First-principles data

binary-encounter-Bethe (BEB) theory on Hartree-Fock orbitals with an ωB97M-V threshold predicts that gaseous Sn(OtBu)2 (name: bis(tert-butoxo)tin) (remark: not checked against measurements) has a k_iz (Maxwellian, T_e = 2 eV) of 5.3e-16 m³/s, a k_iz (Maxwellian, T_e = 3 eV) of 4.5e-15 m³/s, a k_iz (Maxwellian, T_e = 5 eV) of 3.1e-14 m³/s and a k_iz (Maxwellian, T_e = 10 eV) of 1.8e-13 m³/s.

binary-encounter-Bethe (BEB) theory on Hartree-Fock orbitals with an ωB97M-V threshold predicts that gaseous FeF (name: iron monofluoride) (remark: not checked against measurements; Hartree-Fock's electronic state may differ from DFT's; a ground state's spin is unsure) has a k_iz (Maxwellian, T_e = 2 eV) of 2.9e-16 m³/s, a k_iz (Maxwellian, T_e = 3 eV) of 1.6e-15 m³/s, a k_iz (Maxwellian, T_e = 5 eV) of 7.6e-15 m³/s and a k_iz (Maxwellian, T_e = 10 eV) of 3.2e-14 m³/s.

binary-encounter-Bethe (BEB) theory on Hartree-Fock orbitals with an ωB97M-V threshold gives gaseous Et2O (name: diethyl ether) (remark: not checked against measurements) a k_iz (Maxwellian, T_e = 2 eV) of 1.8e-16 m³/s, a k_iz (Maxwellian, T_e = 3 eV) of 1.6e-15 m³/s, a k_iz (Maxwellian, T_e = 5 eV) of 1.2e-14 m³/s and a k_iz (Maxwellian, T_e = 10 eV) of 7.4e-14 m³/s.

binary-encounter-Bethe (BEB) theory on Hartree-Fock orbitals with an ωB97M-V threshold gives gaseous Ta(NtBu)(OH)2 (name: (tert-butylimido)dihydroxotantalum) (remark: not checked against measurements; Hartree-Fock's electronic state may differ from DFT's) a k_iz (Maxwellian, T_e = 2 eV) of 6.8e-16 m³/s, a k_iz (Maxwellian, T_e = 3 eV) of 4.5e-15 m³/s, a k_iz (Maxwellian, T_e = 5 eV) of 2.7e-14 m³/s and a k_iz (Maxwellian, T_e = 10 eV) of 1.4e-13 m³/s.

binary-encounter-Bethe (BEB) theory on Hartree-Fock orbitals with an ωB97M-V threshold gives gaseous SnMe3I (name: iodotrimethyltin) (remark: not checked against measurements) a k_iz (Maxwellian, T_e = 2 eV) of 9.1e-16 m³/s, a k_iz (Maxwellian, T_e = 3 eV) of 6.1e-15 m³/s, a k_iz (Maxwellian, T_e = 5 eV) of 3.4e-14 m³/s and a k_iz (Maxwellian, T_e = 10 eV) of 1.5e-13 m³/s.

binary-encounter-Bethe (BEB) theory on Hartree-Fock orbitals with an ωB97M-V threshold predicts that gaseous GeCl3(acac) (name: (acetylacetonato)trichlorogermane) (remark: not checked against measurements) has a k_iz (Maxwellian, T_e = 2 eV) of 3.9e-16 m³/s, a k_iz (Maxwellian, T_e = 3 eV) of 3.7e-15 m³/s, a k_iz (Maxwellian, T_e = 5 eV) of 2.7e-14 m³/s and a k_iz (Maxwellian, T_e = 10 eV) of 1.5e-13 m³/s.

binary-encounter-Bethe (BEB) theory on Hartree-Fock orbitals with an ωB97M-V threshold predicts that gaseous WOBr4 (name: tetrabromooxotungsten) (remark: not checked against measurements; Hartree-Fock's electronic state may differ from DFT's) has a k_iz (Maxwellian, T_e = 2 eV) of 4.2e-16 m³/s, a k_iz (Maxwellian, T_e = 3 eV) of 3.9e-15 m³/s, a k_iz (Maxwellian, T_e = 5 eV) of 2.7e-14 m³/s and a k_iz (Maxwellian, T_e = 10 eV) of 1.4e-13 m³/s.

binary-encounter-Bethe (BEB) theory on Hartree-Fock orbitals with an ωB97M-V threshold gives gaseous GeMe3(OAc) (name: (acetato)trimethylgermane) (remark: not checked against measurements) a k_iz (Maxwellian, T_e = 2 eV) of 3.5e-16 m³/s, a k_iz (Maxwellian, T_e = 3 eV) of 3e-15 m³/s, a k_iz (Maxwellian, T_e = 5 eV) of 2.1e-14 m³/s and a k_iz (Maxwellian, T_e = 10 eV) of 1.2e-13 m³/s.

binary-encounter-Bethe (BEB) theory on Hartree-Fock orbitals with an ωB97M-V threshold gives gaseous HfI2 (name: hafnium diiodide) (remark: not checked against measurements; Hartree-Fock's electronic state may differ from DFT's; spin-contaminated) a k_iz (Maxwellian, T_e = 2 eV) of 1.2e-15 m³/s, a k_iz (Maxwellian, T_e = 3 eV) of 7.4e-15 m³/s, a k_iz (Maxwellian, T_e = 5 eV) of 3.7e-14 m³/s and a k_iz (Maxwellian, T_e = 10 eV) of 1.5e-13 m³/s.

binary-encounter-Bethe (BEB) theory on Hartree-Fock orbitals with an ωB97M-V threshold predicts that gaseous Hf(OEt) (name: ethoxohafnium) (remark: not checked against measurements; its ionization threshold is unsure; Hartree-Fock's electronic state may differ from DFT's) has a k_iz (Maxwellian, T_e = 2 eV) of 2.6e-15 m³/s, a k_iz (Maxwellian, T_e = 3 eV) of 1e-14 m³/s, a k_iz (Maxwellian, T_e = 5 eV) of 3.8e-14 m³/s and a k_iz (Maxwellian, T_e = 10 eV) of 1.3e-13 m³/s.

binary-encounter-Bethe (BEB) theory on Hartree-Fock orbitals with an ωB97M-V threshold predicts that gaseous NbOF (name: fluorooxoniobium) (remark: not checked against measurements; Hartree-Fock's electronic state may differ from DFT's) has a k_iz (Maxwellian, T_e = 2 eV) of 3.1e-16 m³/s, a k_iz (Maxwellian, T_e = 3 eV) of 1.8e-15 m³/s, a k_iz (Maxwellian, T_e = 5 eV) of 9.8e-15 m³/s and a k_iz (Maxwellian, T_e = 10 eV) of 4.6e-14 m³/s.

binary-encounter-Bethe (BEB) theory on Hartree-Fock orbitals with an ωB97M-V threshold gives gaseous Pt(PMe3) (name: (trimethylphosphine)platinum) (remark: not checked against measurements; its ionization threshold is unsure; Hartree-Fock's electronic state may differ from DFT's) a k_iz (Maxwellian, T_e = 2 eV) of 1.6e-15 m³/s, a k_iz (Maxwellian, T_e = 3 eV) of 8.4e-15 m³/s, a k_iz (Maxwellian, T_e = 5 eV) of 4e-14 m³/s and a k_iz (Maxwellian, T_e = 10 eV) of 1.7e-13 m³/s.

binary-encounter-Bethe (BEB) theory on Hartree-Fock orbitals with an ωB97M-V threshold predicts that gaseous Si(OH)2(OMe) (name: dihydroxo(methoxo)silicon) (remark: not checked against measurements) has a k_iz (Maxwellian, T_e = 2 eV) of 2.9e-16 m³/s, a k_iz (Maxwellian, T_e = 3 eV) of 1.8e-15 m³/s, a k_iz (Maxwellian, T_e = 5 eV) of 1.1e-14 m³/s and a k_iz (Maxwellian, T_e = 10 eV) of 6.1e-14 m³/s.

binary-encounter-Bethe (BEB) theory on Hartree-Fock orbitals with an ωB97M-V threshold gives gaseous ZnCl(NEt2) (name: chloro(diethylamido)zinc) (remark: not checked against measurements) a k_iz (Maxwellian, T_e = 2 eV) of 5.5e-16 m³/s, a k_iz (Maxwellian, T_e = 3 eV) of 3.8e-15 m³/s, a k_iz (Maxwellian, T_e = 5 eV) of 2.3e-14 m³/s and a k_iz (Maxwellian, T_e = 10 eV) of 1.2e-13 m³/s.

binary-encounter-Bethe (BEB) theory on Hartree-Fock orbitals with an ωB97M-V threshold gives gaseous Ru(acac)2(CO)2 (name: bis(acetylacetonato)dicarbonylruthenium) (remark: not checked against measurements; Hartree-Fock's electronic state may differ from DFT's) a k_iz (Maxwellian, T_e = 2 eV) of 8.5e-16 m³/s, a k_iz (Maxwellian, T_e = 3 eV) of 6.1e-15 m³/s, a k_iz (Maxwellian, T_e = 5 eV) of 4e-14 m³/s and a k_iz (Maxwellian, T_e = 10 eV) of 2.2e-13 m³/s.

binary-encounter-Bethe (BEB) theory on Hartree-Fock orbitals with an ωB97M-V threshold predicts that gaseous MoS2 (name: molybdenum disulfide) (remark: not checked against measurements; its ionization threshold is unsure; Hartree-Fock's electronic state may differ from DFT's) has a k_iz (Maxwellian, T_e = 2 eV) of 6.5e-16 m³/s, a k_iz (Maxwellian, T_e = 3 eV) of 4.4e-15 m³/s, a k_iz (Maxwellian, T_e = 5 eV) of 2.4e-14 m³/s and a k_iz (Maxwellian, T_e = 10 eV) of 1e-13 m³/s.